Calculated properties

| Compound | Space group | Case | Theory | Remark | Fermi velocity averaged over the Fermi surface [×10⁵ m/s] |
|---|---|---|---|---|---|
| YPdGa2 | Cmcm, no. 63 | r²SCAN geometry, a < c < b setting | DFT-HSE06 | - | 7.23 |
| ZrNi4P2 | P4_2/mnm, no. 136 | crystal structure from r2SCAN | r2SCAN + SOC | - | 2.63 |
| BaCuAs | P6_3/mmc, no. 194 | crystal structure from r2SCAN | DFT-PBEsol | without dispersion, so weakly bound layers or chains may lie too far apart; it has a gap, or nearly one, in some functional, so may be no metal | 4.23 |
| YRh3Si2 | P6/mmm, no. 191 | crystal structure from r2SCAN | LAK | - | 8.65 |
| orthorhombic MoGe2 | - | structure optimized with r2SCAN, axes chosen so that c > a > b | DFT-HSE06 | its Fermi surface is small, so slight doping could change this greatly | 3.99 |
| Hf5Pd9P7 | Amm2 | r2SCAN structure, axes a < c < b | LAK | - | 2.60 |
| ScPd | Pm-3m | r2SCAN structure | LAK | - | 7.49 |
| InP3 | R-3m | r2SCAN structure | DFT-PBEsol | - | 5.49 |
| Hf2Ga3 | Fdd2, no. 43 | r2SCAN-relaxed structure, c < a < b | DFT-PBEsol | - | 4.36 |
| Ru3Sn7 | Im-3m, no. 229 | crystal structure from r2SCAN | DFT-PBEsol | - | 4.03 |
| HfRhSn | P-62c, no. 190 | crystal structure from r2SCAN | DFT-r2SCAN | - | 2.78 |
| D1a WNi4 | - | crystal structure from r2SCAN | r2SCAN + SOC | - | 2.59 |
| Ba5Al5Sn | P-6m2, no. 187 | crystal structure from r2SCAN | DFT-PBEsol | - | 4.49 |
| Zr5SiSb3 | P6_3/mcm, no. 193 | crystal structure from r2SCAN | LAK | - | 3.99 |
| Sr3In11 | Immm, no. 71 | structure optimized with r2SCAN, axes chosen so that c > b > a | r2SCAN + SOC | - | 7.66 |
| Zr5NiSb3 | P63/mcm | r2SCAN structure | r2SCAN + SOC | - | 3.56 |
| BaNi2P2 | I4/mmm, no. 139 | crystal structure from r2SCAN | r2SCAN + SOC | - | 5.29 |
| SrPdAs | P6_3/mmc, no. 194 | crystal structure from r2SCAN | r2SCAN + SOC | - | 7.29 |
| Pd5ZnP | P4/mmm, no. 123 | crystal structure from r2SCAN | DFT-r2SCAN | - | 6.71 |
| SrHg2Sn2 | C2/m | r2SCAN structure, axes b < c < a | r2SCAN + SOC | - | 6.53 |
| CaCdPb | P-62m | r2SCAN structure | DFT-r2SCAN | - | 5.28 |
| Li2AgSn2 | I41/amd | r2SCAN structure | LAK | - | 9.19 |
| MgCu4In | F-43m, no. 216 | crystal structure from r2SCAN | DFT-PBEsol | - | 7.94 |
| SrAg2 | Imma | r2SCAN structure, axes a < b < c | LAK | - | 7.80 |